DFT results

TiSiC₂ in P3m1, neutral C vacancy defect (v_C) (site 1 of 8), supercell of 48 atoms
functional: LAK
net spin magnetic moment per cell: 2 μB
largest atomic spin magnetic moment: 0.302 μB

Si₈C₇Ge in Pm, In substituting for Si (In_Si) (site 1 of 8), sublattice concentration 1/16
functional: GGA-PBE
electronic DOS in a window of about ±0.4 eV centered on the Fermi energy: 0.016 states/eV per atom

metallic silver, (001) slab, 10.1 Å thick layer
functional: LDA
remark: doubtful: it includes the strain energy of another functional's geometry
specific surface energy: 1.3 J m-2
experiment: Ag (Fm-3m): mean surface energy = 1.14 J/m² (crystal-vapor)

RuAl₂ in I4/mmm, Au substituting for Ru (Au_Ru), sublattice concentration 1/9
functional: B3LYP
remark: doubtful
net spin magnetic moment per cell: 0.000 μB
largest atomic spin magnetic moment: 0.000 μB

TiMoC in I4̄m2, (100) slab, 8.5 Å thick layer
functional: LDA
electronic DOS in a window of about ±0.2 eV centered on the Fermi energy: 0.798 states/eV per atom

molybdenum tetraboride in Immm, C substituting for B (C_B), sublattice concentration 1/20
functional: r²SCAN
electronic DOS in a window of about ±0.4 eV centered on the Fermi energy: 0.110 states/eV per atom

tantalum(III) nitride in P6̄2m
functional: GGA-PBE
E_f: -1.2 eV/atom
experiment: TaN (phase not stated): formation enthalpy = -252 kJ/mol (298 K)

hcp Rh in P63/mmc
functional: LDA
electronic DOS in a window of about ±0.2 eV centered on the Fermi energy: 1.723 states/eV per atom